Computed values

* tetragonal tungsten hemiboride (I4/mcm, #140), +1.8% shear strain between [001] and [100]: r2SCAN meta-GGA avg. NN distance rNN 2.367 angstrom, shortest B–X distance (X in the first shell) 2.367 angstrom, longest B bond length in the first coordination shell 2.399 angstrom
* FeBi2 (I4/mcm), spins up-down-up-down: DFT (PBEsol) avg. NN distance rNN 2.889 angstrom
* rhombohedral zirconium(IV) selenide (R-3m, #166), on the lattice of SnSe2: r2SCAN+D3(BJ) avg. NN distance rNN 2.698 angstrom, Zr-site bond length averaged over the 6 nearest neighbours 2.698 angstrom
* cubic HfFe₂ (Fd-3m, #227), spins tetrahedral: DFT (PBEsol) avg. NN distance rNN 2.570 angstrom
* hexagonal ZnAl₂B₆ (P6/mmm, #191), on the lattice of MgAl2B6: r2SCAN meta-GGA avg. NN distance rNN 1.947 angstrom, Zn-site bond length averaged over the 12 nearest neighbours 2.408 angstrom
* tetragonal K₃SeO₄F (I4/mcm, #140), +2.25% shear strain between [100] and [001]: r2SCAN meta-GGA avg. NN distance rNN 2.118 angstrom, shortest Se–X distance (X in the first shell) 1.653 angstrom, longest Se bond length in the first coordination shell 1.656 angstrom
* monoclinic Ti₂Nb₅ (C2/m, #12), on the lattice of Ti2Mo5: r2SCAN meta-GGA avg. NN distance rNN 2.701 angstrom, first-shell ⟨d⟩ at the Nb site 2.888 angstrom
* orthorhombic CoNi₄Cu₃ (Cmmm, #65), on the lattice of CoNi4Ag3: r2SCAN meta-GGA avg. NN distance rNN 2.586 angstrom, Cu-site bond length averaged over the 12 nearest neighbours 2.652 angstrom
* monoclinic TaWCr₂C₄ (C2/m, #12), on the lattice of TaWV2C4: DFT (PBEsol) avg. NN distance rNN 2.049 angstrom, Cr-site bond length averaged over the 6 nearest neighbours 2.090 angstrom
* tetragonal NaBrF (I4/mmm, #139), on the lattice of NaClF: HSE06 hybrid DFT avg. NN distance rNN 2.262 angstrom, first-shell ⟨d⟩ at the Br site 2.295 angstrom
* tetragonal YAu₂Sn₂ (P4/nmm, #129), on the lattice of YCu2Sn2: DFT (PBEsol) avg. NN distance rNN 2.658 angstrom, first-shell ⟨d⟩ at the Au site 2.577 angstrom
* tetragonal Rh₅TlAl₄ (P4/mmm, #123), +1.2% shear strain between [100] and [001]: r2SCAN meta-GGA avg. NN distance rNN 2.584 angstrom, shortest Tl–X distance (X in the first shell) 2.906 angstrom, longest Tl bond length in the first coordination shell 2.985 angstrom
* orthorhombic PbSi₃ (Pmmn, #59), on the lattice of SnSi3: r2SCAN meta-GGA avg. NN distance rNN 2.384 angstrom, Pb-site bond length averaged over the 4 nearest neighbours 2.614 angstrom
* tetragonal Li₈Ga (I4/mmm, #139): DFT (PBEsol) (remark: doubtful) avg. NN distance rNN 2.854 angstrom, Ga-site bond length averaged over the 12 nearest neighbours 2.868 angstrom
* tetragonal CsKSe (P4/nmm, #129), on the lattice of CsTlSe: HSE06 hybrid DFT avg. NN distance rNN 3.362 angstrom, K-site bond length averaged over the 12 nearest neighbours 3.683 angstrom
* CdI2-type zirconium(IV) telluride, +3.6% shear strain between [11-20] and [1-100]: r2SCAN+D3(BJ) avg. NN distance rNN 2.888 angstrom, shortest Zr–X distance (X in the first shell) 2.888 angstrom, longest Zr bond length in the first coordination shell 2.917 angstrom